Computed values

MgGa₁₂ (Im3̄), Hᵢ×, 26-atom cell, Mg-rich growth conditions | LAK (remark: doubtful: it includes the strain energy of another functional's geometry) | formation energy 1.16 eV